Simulation summary

Re₃SSe₄Te (No. 8)
functional: PBE+D3(BJ)
Re-site bond length averaged over the 6 nearest neighbours: 2.540 angstrom